Simulation summary

## germanium vacancy (V_Ge) near the interface of SiO$_{2}$ with (110)-oriented Si$_{0.75}$Ge$_{0.25}$ biaxially strained to match silicon, 2.8 Å into the Si0.75Ge0.25 from interface 1, at a site bonded to 4 Si
HISS results
remark: one site in one model; one charge is only metastable; the defect moves or rebonds away from this site; includes a wider rearrangement of the stack; not converged with the cell's size; the same calculation in HSE06 missed its lab check
transition level above valence band of Si0.75Ge0.25 (+2/0): -0.17 eV

## Pt on Si's site near the interface of pseudomorphic Si0.75Ge0.25 on Si(001), 1.9 Å into the Si from interface 1, at a site bonded to 4 Si
HISS results
remark: one site in one model
transition level above valence band of Si0.75Ge0.25 (+1/0): 0.12 eV
transition level above valence band of Si0.75Ge0.25 (0/-1): 0.76 eV